compound & space group & system & functional & remark & result \\
\hline
an extra Rh atom in amorphous Hf2Si2O5N2 & - & Fermi level at mid-gap & PBEsol on r2SCAN geometries & not checked against measurements; a learned potential made the glass & thermodynamically stable charge state 1 e \\
cubic diamond (C) & - & Al–Ge complex (AlC–GeC), charge +1, atom: Ge with 3 C at 1.82 Å and 1 Al at 2.25 Å, part of the defect & r2SCAN ΔSCF & such values missed their lab check; one k-point can split like atoms by about 0.3 eV & Ge 2p XPS chemical shift vs. Ge on the C site (q = 0) 1.16 eV; Ge 2p initial-state CLS vs. Ge_C (q = 0) 1.24 eV; core-hole screening contribution to the Ge 2p binding-energy shift with respect to substitutional Ge_C with charge 0 -0.08 eV \\
amorphous Ga2O3 (a-Ga2O3) & - & nearest metal to an H on metal at an O vacancy holding two H (charge +2) & HSE06 ΔSCF on r2SCAN geometries & not checked against measurements; a learned potential made the glass; without the cell's charged background, about 0.2 eV higher per unit of positive charge & Ga 2p core-level shift (CLS) averaged over 8 Ga sites and referenced to the mean Ga binding energy in the defect-free film 0.33 eV; minimum Ga 2p core-level binding-energy shift over 8 Ga sites (relative to the Ga mean in the defect-free film) -0.37 eV; highest Ga 2p core-level shift among 8 Ga sites, relative to the mean Ga 2p binding energy of the defect-free film 0.67 eV; site-averaged gallium 2p core-electron binding energy shift (ΔCEBE) for the 4 sites bonded to 3 oxygen and 1 hydrogen atoms, relative to the gallium mean in the defect-free film 0.15 eV; site-averaged gallium 2p core-electron binding energy shift (ΔCEBE) for the 4 sites bonded to 4 oxygen and 1 hydrogen atoms, relative to the gallium mean in the defect-free film 0.52 eV \\
reaction Me-amd* → CH3NC(CH2)NCH3* + H* on Al/Cu-terminated θ-CuAl2(101) & - & Me-amd: N,N'-dimethylacetamidinate & rev-vdW-DF2 & not checked against measurements & reaction energy with each species adsorbed separately 0.53 eV \\
a-InGaZnO (In:Ga:Zn = 2:1:3) & - & O atom (bonded to 1 In and 2 Ga; 3.81 Å from the defect) at interstitial H (charge -1; as H on metal; nearest metals Zn at 1.7 Å, Ga at 1.8 Å, In at 2.6 Å, Ga at 3.0 Å and Zn at 3.0 Å) & HSE06 on r2SCAN geometries & such values missed their lab check; a learned potential made the glass; usually not the lowest form at this charge & ¹⁷O quadrupolar coupling constant C_Q 4.81 MHz \\
Al2O3 on GaN(0001) & - & O atom (bonded to 3 Al at 1.79 to 1.99 Å; 2.6 Å from the defect's centre; 1.6 Å into the amorphous Al2O3 from the interface at the N face (000-1) of GaN) at interstitial H (charge -1; 3.2 Å into the amorphous Al2O3 from the interface at the N face (000-1) of GaN) in a stack & PBEsol ΔSCF on HSE06 geometries & atoms' shifts narrowly missed their lab check; one small model of the interface; the glass has partly ordered; includes a wider rearrangement of the stack & oxygen 1s binding energy minus its average over the interior of the amorphous Al2O3 lacking the defect -0.86 eV; O 1s ΔBE (initial-state part, ref. mean BE inside a-Al2O3 without the defect) -0.48 eV; core-hole relaxation contribution to the O 1s chemical shift vs. the defect-free a-Al2O3 interior average -0.38 eV \\
diamond cubic Si & - & Ga–Mn complex (Ga_Si–Mn_i), charge 0, spin 2, about Cs symmetry, nucleus: Si with 4 Si at 2.36 to 2.42 Å and 1 Mn at 2.74 Å, 2.74 Å from the atom with the most spin & HSE06 & the isotropic part lacks core polarization & ²⁹Si Fermi contact term -4.39 MHz; anisotropic ²⁹Si hyperfine constant b (A∥ = a + 2b) -1.46 MHz \\
a-InGaZnO (In:Ga:Zn = 1:4:1) & - & O atom (neighbours Ga at 1.88 Å (which has 5 O), Zn at 1.95 Å (4 O), Zn at 2.00 Å (4 O), In at 2.42 Å (6 O)), defect-free, quenched sample 3 & r2SCAN ΔSCF & not checked against measurements; a learned potential made the glass & O 1s core-level binding energy shift relative to the O average in the defect-free film -0.52 eV \\
interstitial H near SiO2-covered polar faces of GaN & - & 1.2 Å into the GaN from interface 1, the Ga face, (0001), of GaN against SiO2, bonded to 1 N at charge +1, bonded to 1 Ga at charge -1 & HISS & one site in one model; shallow levels aren't counted; its depth differs with its charge & preferred charge state in the p-type limit (Fermi level at the GaN VBM) 1 e; equilibrium charge state with EF at the conduction band edge of GaN -1 e \\
aqueous [Sn(C2H8NO)2(OH)2]²⁺ & - & distorted seesaw, singlet, ligand bound by 2 alcohol OH, protonated at amine N ×2 and coordinated alcohol O ×2; ligand, in any protonation state: ethanolamine & B3LYP-D4/C-PCM with no outer waters & - & shortest bond length from Sn to the ligand's alcohol OH 2.576 Å; longest bond length from Sn to the ligand's alcohol OH 2.591 Å; Sn–O distance to the hydroxido ligand 2.109 Å \\
ZrC & Fm-3m & Au on C's site & r2SCAN & - & q_Bader(Au) -1.09 e; atomic magnetic moment of gold 0 Bohr magnetons; relaxation volume 17.7 Å^3; shortest Au-Zr interatomic distance 2.60 Å; shortest Au-C interatomic distance 3.34 Å \\
thermal ALD of NiSi on Ni/Si-terminated NiSi(010) (axes b < a < c) from Ni(EtCp)2, then SiH4, then H2 & - & doses: 10 Pa for 2 s then 100 Pa for 10 s then 100 Pa for 10 s, with 5 s purges & a mean-field microkinetic model on RPBE//rev-vdW-DF2 (worse than guessing on published processes) & this model missed its lab check; may include a sideways shift of the top layer, which this method favours; growth from the precursor alone may be false; the model has no sink for the precursor's carbon, so any that stays limits growth; no growth of NiSi; that may be false, as this functional puts deposition too far uphill & net growth per cycle (GPC) of Ni at 100 °C 0.00 atoms/nm²; net growth per cycle (GPC) of Si at 100 °C 0.00 atoms/nm²; net growth per cycle (GPC) of Ni at 200 °C 0.00 atoms/nm²; net growth per cycle (GPC) of Si at 200 °C 0.00 atoms/nm²; net growth per cycle (GPC) of Ni at 300 °C 0.00 atoms/nm²; net growth per cycle (GPC) of Si at 300 °C 0.00 atoms/nm² \\